Simulation summary

With r2SCAN+rVV10, we obtain for wurtzite-type GaN with strontium substituted on 8.33% and tin on 8.33% of the cation sites (cell and ions relaxed to zero stress, single Ga40Sr4Sn4N48 SQS cell) an effective coordination number of Ga of 3.9, a mean bond length of Ga of 1.956 Å, an effective coordination number of Sr of 4.0, a mean bond length of Sr of 2.383 Å, an effective coordination number of Sn of 4.1 and a mean bond length of Sn of 2.076 Å.
Calculations on layered hexagonal (held flat) GaN with In on 50% of the cation sites (stress-free, one quasi-random Ga24In24N48 cell) with r2SCAN+rVV10 yield an effective coordination number of Ga of 3.5, a mean bond length of Ga of 1.966 Å, an effective coordination number of In of 4.3, a mean bond length of In of 2.174 Å, an effective coordination number of N of 3.6 and a mean bond length of N of 2.051 Å.